{"compound": "corundum-type Mg4Nb2O9", "expt.": "static permittivity 11 (corundum structure, microwave range)", "method": "r2SCAN+D4", "static dielectric constant ε_0": 13.0}